Q: What does DFT-r2SCAN give for USc2Na3Se6 (C2/m)?
A: The V/N is 24.5 Å³/atom.

Task: estimate the DFT-r2SCAN result for Sc4Pd2Zn5 (P2/m).
Answer: σ_abs/V for a small spherical nanoparticle in water at λ = 400–700 nm 23 μm²/μm³ and σ_abs/V for a small spherical nanoparticle in water at λ = 700–1350 nm 4.5 μm²/μm³

Q: What does r2SCAN+rVV10 give for PdF4 (Cmce)?
A: The 450 nm reflectance is 17 %, the 550 nm reflectance is 19 %, the 633 nm reflectance is 16 % and the 650 nm reflectance is 15 %.

Q: What does r2SCAN+rVV10 give for RbGeCl3 (P21/m)?
A: The modulus of the germanium nuclear quadrupole coupling e²Qq/h is 54.3 MHz and the highest NQR transition frequency for Ge is 9.04 MHz.

Q: What does DFT-r2SCAN give for Ga5Cu (I4/mcm)?
A: The real part of the dielectric function at 633 nm is -43 and the imaginary permittivity ε″ at 633 nm is 39.

Task: estimate the DFT-r2SCAN result for Co8Nb (I4/mmm).
Answer: spectral position of the reflectivity minimum 520 nm and minimum reflectance of the dip 59 %

Task: estimate the r2SCAN+rVV10 result for Cs2B12I12 (R-3).
Answer: energy spacing of the two uppermost valence bands 0.01 eV

Q: What does DFT-r2SCAN give for MnBaLiS3 (P21/m)?
A: The modulus of the barium nuclear quadrupole coupling e²Qq/h is 60.7 MHz, the highest NQR transition frequency for Ba is 30.4 MHz, the Vzz at the Mn nucleus is -3.84 ×10²¹ V/m², the quadrupole asymmetry parameter for manganese is 0.11, the modulus of the manganese nuclear quadrupole coupling e²Qq/h is 30.7 MHz and the highest NQR transition frequency for Mn is 9.18 MHz.

Q: What does DFT-r2SCAN give for GaFe4Cr (Imma)?
A: The average QTAIM charge of Cr is 0.49 e, the average QTAIM charge of Fe is -0.09 e and the average QTAIM charge of Ga is -0.12 e.

Q: What does DFT-r2SCAN give for ZrTi3In2N2 (P3m1)?
A: The average Bader volume of Zr is 14.9 Å³, the average Bader volume of Ti is 10.4 Å³, the average Bader volume of In is 25.3 Å³ and the average Bader volume of N is 12.1 Å³.

Task: estimate the DFT-r2SCAN result for Sn2MgSc (P4/mmm).
Answer: worst-axis ρ0λ 13.0 ×10⁻¹⁶ Ω m²

Task: estimate the r2SCAN+rVV10 result for CaMg3Br8 (R-3m).
Answer: average QTAIM charge of Ca 1.54 e, average QTAIM charge of Mg 1.71 e and average QTAIM charge of Br -0.84 e

Q: What does DFT-r2SCAN give for Pd12V3Nb (P4/mmm)?
A: The V/N is 14.8 Å³/atom.

Task: estimate the r2SCAN+rVV10 result for Pb2AgCsCl7 (I-4m2).
Answer: ε2^inter(0.5 eV) 2.3, ε2^inter(0.75 eV) 1.3, ε2^inter(1 eV) 0.25, ε2^inter(1.25 eV) 0.24, ε2^inter(1.5 eV) 0.51 and ε2^inter(2 eV) 0.88

Q: What does DFT-r2SCAN give for Al5Cu4Ca2 (Fmmm)?
A: The ε2^inter(3 eV) is 12 and the ε2^inter(5 eV) is 4.9.

Q: What does DFT-r2SCAN give for L10 GaTi (P4/mmm)?
A: The shear modulus is 81.0 GPa, the Young's modulus of elasticity is 201 GPa, the Poisson's ratio is 0.24, the D_calc is 6.33 g/cm³, the K is 128 GPa and the elastic anisotropy (universal index) is 0.54.

Task: estimate the r2SCAN shifted to the HSE06 gap result for In2O5As (P-1).
Answer: optical absorption edge at 1 μm⁻¹ (direct transitions only) 3.14 eV, calculated blueshift of the absorption onset from the bandgap 0.29 eV, optical absorption edge at 10 μm⁻¹ (direct transitions only) 3.18 eV, 589 nm absorption coefficient due to k-conserving transitions 0.00 per μm and ideal PCE at 0.5 μm absorber thickness (direct transitions only) 2.8 %

Task: estimate the r2SCAN+rVV10 result for Rb2BiNpSe4 (P2/m).
Answer: rubidium 4p occupation number per atom 6.0, normalized first moment of the occupied Rb 4p projected density of states about the VBM -11.55 eV, bismuth 6s occupation number per atom 2.0, normalized first moment of the occupied Bi 6s projected density of states about the VBM -10.80 eV, bismuth 6p occupation number per atom 2.2 and neptunium 6d occupation number per atom 1.9

Q: What does r2SCAN+U+rVV10 give for Co3(AsO4)2·8H2O (C2/m)?
A: The ΔHf is -1.22 eV/atom.

Task: estimate the r2SCAN+rVV10 shifted to the HSE06 gap result for C6H3CsN2O6 (P-1).
Answer: refractive index extrapolated to infinite wavelength 2.00, ε_inf 4.02, index of refraction at 589 nm 2.28, long-wavelength refractive-index anisotropy 0.913, birefringence at 589 nm 1.441 and optical absorption edge at 1 μm⁻¹ (direct transitions only) 2.42 eV

Q: What does DFT-r2SCAN give for RaHCl (P4/nmm)?
A: The r2SCAN Eg w/o SOC is 3.93 eV.

Q: What does DFT-r2SCAN give for Sc2CoNi3Si4 (P-4m2)?
A: The modulus of the cobalt nuclear quadrupole coupling e²Qq/h is 10.8 MHz and the highest NQR transition frequency for Co is 2.32 MHz.

Q: What does r2SCAN+rVV10 give for OsCsHCl6 (P-1)?
A: The magnetic moment per atom is 0.00 μB/atom.

Q: What does DFT-r2SCAN give for EuMgH4 (Cmc21)?
A: The magnetic moment at the Eu site is 6.63 μB.

Task: estimate the r2SCAN+rVV10 result for AgInTeS (Cc).
Answer: normalized first moment of the occupied Te 5s projected density of states about the VBM -11.05 eV, tellurium 5p occupation number per atom 4.5, normalized first moment of the occupied Te 5p projected density of states about the VBM -2.41 eV, sulfur 3p occupation number per atom 4.8 and normalized first moment of the occupied S 3p projected density of states about the VBM -3.35 eV

Q: What does DFT-r2SCAN give for Lu3Y13O24 (C2)?
A: The electron effective mass is 0.56 m₀.

Q: What does r2SCAN+rVV10 give for CuLaBaTe3 (Pnma)?
A: The normalized first moment of the occupied Cu 3d projected density of states about the VBM is -1.85 eV, the tellurium 5s occupation number per atom is 1.8, the normalized first moment of the occupied Te 5s projected density of states about the VBM is -10.51 eV, the tellurium 5p occupation number per atom is 4.9 and the normalized first moment of the occupied Te 5p projected density of states about the VBM is -2.16 eV.

Task: estimate the DFT-r2SCAN result for CaBe2Ge2-type Pt2LaGe2.
Answer: germanium 4s occupation number per atom 1.4, centre of gravity of the occupied Ge 4s states with respect to the Fermi energy -9.21 eV, germanium 4p occupation number per atom 2.8 and centre of gravity of the occupied Ge 4p states with respect to the Fermi energy -3.78 eV

Q: What does r2SCAN+SOC give for MAX-phase GaCr2N?
A: The anisotropy constant K is 0.52 MJ/m³ and the magnetic anisotropy ΔE is 0.075 meV per magnetic atom.

Q: What does DFT-r2SCAN give for Ag2F5 (P-1)?
A: The ΔHf is -1.25 eV/atom.

Q: What does r2SCAN+rVV10 give for C6H5N3OS (P21)?
A: The effective mass of holes in the b direction is 5.2 m₀ and the hole effective mass at 25° from the normal to the bc plane is 14 m₀.

Q: What does r2SCAN+rVV10 give for C14H8N2 (P21/c)?
A: The average Bader volume of C is 10.5 Å³, the average Bader volume of H is 6.3 Å³ and the average Bader volume of N is 22.1 Å³.